First-principles data

Br2I4Li2Th (C2/m) by PBEsol (remark: without LO-TO splitting) => highest optical phonon frequency at Γ 275 cm^-1
C2LaPt (Amm2) by PET-OMat-S (machine-learned potential) => wavenumber of the lowest-lying optical phonon at the Brillouin zone centre (negative if imaginary) 111.5 cm^-1